r2SCAN run on Sc2Ti3Ga4 (P21/c) finished: elastic constant C46 = -7.4 GPa
r2SCAN+rVV10 run on NiZr2Te4 (Cm) finished: elastic constant C11 = 107 GPa, elastic constant C12 = 20.3 GPa, elastic constant C13 = 33.7 GPa, elastic constant C22 = 110 GPa, elastic constant C23 = 46.2 GPa, elastic constant C33 = 91.0 GPa
r2SCAN run on Sr4PtO6 (R-3c) finished: elastic constant C11 = 164 GPa, elastic constant C12 = 71.4 GPa, elastic constant C13 = 65.5 GPa, elastic constant C33 = 219 GPa, elastic constant C44 = 59.2 GPa, elastic constant C14 = 7.2 GPa
r2SCAN run on Na3Mg2SbS6 (C2/m) finished: elastic constant C46 = 4.7 GPa
r2SCAN+U run on FeS2O6 (P-1) finished: elastic constant C24 = -1.4 GPa, elastic constant C25 = 6.2 GPa, elastic constant C26 = 6.3 GPa, elastic constant C34 = -3.7 GPa, elastic constant C35 = 6.3 GPa, elastic constant C36 = -0.6 GPa
r2SCAN+U run on CaMgVF6 (P-31c) finished: elastic constant C11 = 135 GPa, elastic constant C12 = 68.4 GPa, elastic constant C13 = 63.7 GPa, elastic constant C33 = 86.6 GPa, elastic constant C44 = 47.9 GPa, elastic constant C15 = 8.1 GPa
r2SCAN run on AgBiZnF6 (P-31c) finished: elastic constant C11 = 99.4 GPa, elastic constant C12 = 77.2 GPa, elastic constant C13 = 37.2 GPa, elastic constant C33 = 34.2 GPa, elastic constant C44 = 11.2 GPa, elastic constant C15 = 2.6 GPa
r2SCAN run on Fe2SbSe3 (Pm) finished: elastic constant C44 = 36.7 GPa, elastic constant C55 = 49.1 GPa, elastic constant C66 = 37.4 GPa, elastic constant C15 = 18.1 GPa, elastic constant C25 = 3.8 GPa, elastic constant C35 = 16.4 GPa